P3̅m1 HfS2 with V at 1.7×10²¹ cm⁻³ on 11.1% of Hf sites, bulk layered material, ordered neutral dopants, lattice constants fixed at pristine r2SCAN+rVV10 values, SOC neglected by HSE06 on r2SCAN+rVV10 geometries (remark: not checked against measurements) -> calculated Ē(lowest majority-spin V d gap level) − E_VBM 0.69 eV, calculated bottom of the lowest majority-spin V d level in the gap (above the valence band edge) 0.57 eV, calculated top of the lowest in-gap V d level in the majority-spin channel, above the VBM 0.73 eV, occupancy of the lowest-energy majority-spin V d level within the gap 0.0 %, share on V of the lowest majority-spin V d level in the gap 75 %